Crystal  Case  Method  Remark  Areal Bader charge density of the bottom Mo [e/nm²]  Areal net Bader charge of the upper CuAl$_{2}$ [e/nm²]
bcc Mo(001) / Cu-terminated θ-CuAl2(001) junction  stacking from bottom to top, 4:1 coincidence cell, strain ≤ 2.5%, close-packed rows rotated by 45° from one crystal to the next  r²SCAN  an idealized interface; a layer is distorted or partly rebuilt; a lower structure may exist  -3.7  3.7